DFT results

* Fe₄Rh [R3̄m, #166]: r2SCAN reflectivity for light of wavelength 450 nm 49 %, reflectivity for light of wavelength 550 nm 56 %, reflectivity for light of wavelength 633 nm 59 %, reflectivity for light of wavelength 650 nm 60 %
* CaGaSi [P6₃/mmc, #194]: r2SCAN reflectivity for light of wavelength 450 nm 45 %, reflectivity for light of wavelength 550 nm 44 %, reflectivity for light of wavelength 633 nm 36 %, reflectivity for light of wavelength 650 nm 35 %
* Zr₁₂CuAl₃ [P4/mmm, #123]: r2SCAN reflectivity for light of wavelength 450 nm 56 %, reflectivity for light of wavelength 550 nm 56 %, reflectivity for light of wavelength 633 nm 59 %, reflectivity for light of wavelength 650 nm 60 %
* TiCoAs [Pnma, #62]: r2SCAN reflectivity for light of wavelength 450 nm 50 %, reflectivity for light of wavelength 550 nm 55 %, reflectivity for light of wavelength 633 nm 52 %, reflectivity for light of wavelength 650 nm 53 %
* Y₁₂MgCu₆ [Im3̄, #204]: r2SCAN reflectivity for light of wavelength 450 nm 55 %, reflectivity for light of wavelength 550 nm 55 %, reflectivity for light of wavelength 633 nm 56 %, reflectivity for light of wavelength 650 nm 56 %
* BaMg₃Zn [P2₁/m, #11]: r2SCAN reflectivity for light of wavelength 450 nm 66 %, reflectivity for light of wavelength 550 nm 68 %, reflectivity for light of wavelength 633 nm 69 %, reflectivity for light of wavelength 650 nm 68 %
* Zn₂InAl₂ [I4/mmm, #139]: r2SCAN reflectivity for light of wavelength 450 nm 82 %, reflectivity for light of wavelength 550 nm 79 %, reflectivity for light of wavelength 633 nm 74 %, reflectivity for light of wavelength 650 nm 74 %
* NbPd₂Pt₃ [P2₁/m, #11]: r2SCAN reflectivity for light of wavelength 450 nm 62 %, reflectivity for light of wavelength 550 nm 64 %, reflectivity for light of wavelength 633 nm 64 %, reflectivity for light of wavelength 650 nm 64 %
* LaCu₉Ag₂ [R3̄m, #166]: r2SCAN reflectivity for light of wavelength 450 nm 54 %, reflectivity for light of wavelength 550 nm 57 %, reflectivity for light of wavelength 633 nm 64 %, reflectivity for light of wavelength 650 nm 66 %
* BaSrCa₂Pt [P4/mmm, #123]: r2SCAN reflectivity for light of wavelength 450 nm 37 %, reflectivity for light of wavelength 550 nm 56 %, reflectivity for light of wavelength 633 nm 62 %, reflectivity for light of wavelength 650 nm 64 %
* Ca₂IrC [P4/mmm, #123]: r2SCAN reflectivity for light of wavelength 450 nm 31 %, reflectivity for light of wavelength 550 nm 37 %, reflectivity for light of wavelength 633 nm 37 %, reflectivity for light of wavelength 650 nm 35 %
* YNi₂GeP [I4mm, #107]: r2SCAN reflectivity for light of wavelength 450 nm 39 %, reflectivity for light of wavelength 550 nm 45 %, reflectivity for light of wavelength 633 nm 45 %, reflectivity for light of wavelength 650 nm 46 %